Computed values

When a slab model of the (001) surface of NiCu (≈12 Å thick, Cu → Mn substitution at the outermost Cu sites) is calculated with PBEsol+DMFT, the calculated E_gap is 0.0 eV.

When yttrium-site tantalum (Ta_Y) (16-fold site) in YNi3 [C2/m, no. 12] (1 out of 9) is calculated with DFT-PBEsol, the substitution energy is 0.9 eV.

We ran DFT-r2SCAN on the (110) surface of Pd8AgGa2 [C2/m, no. 12] (d_slab = 11.4 Å) and found that its E_vac − E_F is 4.6 eV.

We ran DFT (LDA) on the (010) surface of Ga3AlSeTe5 [Cm, no. 8] (d_slab = 8.3 Å) and found that its calculated lowest direct bandgap is 1.272 eV.

We ran rev-vdW-DF2 on the (110) surface of ordered In0.5Al0.5S [C2/m, no. 12] (d_slab = 15.2 Å) and found that its E_vac − E_CBM is 4.7 eV.

When a neutral tellurium vacancy (V_Te) in Pb4S2SeTe [Pm, no. 6] (relative to the pure elements, supercell of 32 atoms) is calculated with DFT-HSE06 (remark: doubtful: it includes the strain energy of another functional's geometry), the E_form is 1.7 eV.

We ran OFR2 on the (0001) surface of Au2Ga2Sn [P6_3/mmc, no. 194] (d_slab = 12.8 Å) and found that its E_surf is 0.9 J m⁻².

We ran DFT-HSE06 on Y2NiZnO6 [R-3] and found that its calculated largest spacing between adjacent energy levels near the Fermi level is 2.723 eV and its calculated occupied-unoccupied gap is 2.723 eV.

We ran MACE-MPA-0 (machine-learned potential) on Mn2Co4SiGe [P4/mmm, no. 123] and found that its E_mix (ref. MnCo2Si and MnCo2Ge, both Fm-3m) is 1.090 meV atom⁻¹.

When the (001) surface of Ti3CoSi2 [Pnnm, no. 58] (d_slab = 11.2 Å) is calculated with AM05 (remark: doubtful: it includes the strain energy of another functional's geometry), the E_surf is 2.7 J m⁻².

We ran DFT-HSE06 on a neutral indium vacancy (V_In) in SrPdIn [P31m, no. 157] (27-atom supercell) and found that its average DOS within approximately ±0.4 eV of the Fermi level is 0.447 states/eV per atom.

We ran DFT-PBEsol on the (101) surface of Ca5Ag4Zn [P4/mmm, no. 123] (d_slab = 10.7 Å) and found that its average DOS within approximately ±0.2 eV of the Fermi level is 0.675 states/eV per atom.

When Cd substituting for Ga in Zr6CuGa2 [P31m] (1 in 12) is calculated with DFT-r2SCAN, the lattice parameter a is 7.824 Å, the c is 3.451 Å, the mean dopant–neighbour distance over the 9 closest atoms is 3.016 Å and the ΔV/V (per-atom volumes) is 0.580 %.

We ran DFT-r2SCAN on CdTe [P4_2/mnm, no. 136] and found that its lattice parameter a is 7.973 Å, its c is 4.672 Å, its D_calc is 5.368 g/cc, its mean NN distance is 2.817 Å and its shortest interatomic distance is 2.817 Å. When CdTe (sphalerite, F-43m) is measured, the density is 5867 kg/m³.

We ran DFT-PBEsol on the (100) surface of SrAuCuSi2 [I-4m2, no. 119] (d_slab = 8.5 Å) and found that its average DOS within approximately ±0.2 eV of the Fermi level is 0.371 states/eV per atom.

We ran HSEsol on NbMoCu2Al8 [P312, no. 149] and found that its average DOS within approximately ±0.4 eV of the Fermi level is 0.428 states/eV per atom.